Computed values

We ran r2SCAN on PbSb2O6 (P-31m) and found that its E<sub>f</sub> is -1.55 eV per atom.